Simulation summary

Task: estimate the r2SCAN result for Ca4PdO6 (No. 167).
Answer: nearest-neighbour bond length d(Pd–O) 2.02 angstrom and nearest-neighbour bond length d(Ca–O) 2.32 angstrom

Task: estimate the r2SCAN result for the (010) surface of NaCa2IO6 (P21/c) (ending in O over O).
Answer: perpendicular relaxation of the outermost oxygen atoms away from the slab's central plane -0.16 angstrom

Task: estimate the r²SCAN+U+rVV10 result for the (10-1) surface of C6H12CaMnO12 (C2/c) (ending in H (out of 3 H) over 2 H (out of 3 H) and C, from the bulk band edges).
Answer: valence band maximum below the vacuum level 5.3 eV

Q: What does DD-RSH-CAM give for V_P in In4As3P (No. 215)?
A: The (+3/+1) transition level above the valence band is 0.16 eV, the (+3/+1) transition level below the conduction band is 0.56 eV, the (+1/0) donor level above the valence band is 0.71 eV and the (+1/0) donor level below the conduction band is 0.00 eV.

Q: What does r2SCAN give for neutral V_Mo in WMo (No. 227) (Mo-rich)?
A: The E_form is 3.3 eV.

Q: What does r2SCAN give for the ReO3-type WO3(100) surface (top layer half a layer of O, then WO2)?
A: The perpendicular relaxation of the outermost oxygen atoms away from the slab's central plane is 0.29 angstrom.

Q: What does r2SCAN give for the RbCd(CO3)F(0001) surface (No. 187) (top layer CdCO3, then RbF, from the bulk band edges)?
A: The EA is 3.9 eV.

Q: What does r2SCAN give for the GdB3O6(10-1) surface (No. 15) (top layer 2 O, then B, from the bulk band edges)?
A: The EA is 2.6 eV.